Simulation summary

PBE0 run on RbNaZn2P2 in P-3m1 finished: theoretical lowest direct band-gap energy E_dir = 2.349 eV
hybrid DFT (HSE06) run on brownmillerite Sr2In2O5 in Ima2, +2.4% biaxial strain in the (100) plane, other dimensions held finished: theoretical lowest direct band-gap energy E_dir = 2.244 eV
HSEsol run on Cd3SnSe4 in I-42m finished: theoretical lowest direct band-gap energy E_dir = 2.057 eV, directionally averaged hole effective mass (harmonic mean) = 0.693 m0
M06-SX run on Pb₂ZnO₂Br₂ in C2/m, with the lattice vectors of Pb₂ZnO₂I₂ finished: theoretical lowest direct band-gap energy E_dir = 3.776 eV